Simulation summary

| Crystal | Space group | System | Method | Calculated band gap [eV] | measured |
|---|---|---|---|---|---|
| tetragonal Sn4PdNiFe2Ta4 | No. 82 | - | hybrid DFT (HSE06) | 0.80 | - |
| PdF2 | Pa-3 | - | HSE12s | 0.00 | - |
| monoclinic C13H11Br2N2Sb | No. 8 | biaxially strained by +2% in the (001) plane | hybrid DFT (HSE06) | 3.00 | - |
| stibnite antimony sulfide | No. 62 | +1.5% [001] uniaxial strain | HSE06+D3(BJ) | 1.86 | unstrained Sb2S3 (Pnma): band gap = 1.7 eV (0 K) |
| orthorhombic ordered Sn0.5Ge0.5Se | No. 74 | - | optB88-vdW | 0.00 | - |
| tetragonal CuNa5N2 | No. 139 | ε = +1% along [001], all other strain components zero | DFT (PBEsol) | 0.00 | - |
| potarite (HgPd) | - | strained +4.5% in shear between [100] and [001] | rSCAN | 0.00 | - |
| Sc4SSe3Te2 | R3m | - | HSE06+D3(BJ) | 1.22 | - |
| trigonal Ti3Br2Cl4 | No. 156 | - | r2SCAN+rVV10 | 0.51 | - |
| orthorhombic trinickel aluminide | No. 65 | - | LDA+SOC | 0.00 | Ni3Al (Cu3Au type, Pm-3m): band gap = 0 eV (a metal, no gap) |
| monoclinic ZnNiY2 | No. 11 | - | mBEEF | 0.00 | - |
| cubic AlPt3 | - | biaxially strained by +1.6% in the (110) plane | hybrid DFT (HSE06) | 0.00 | - |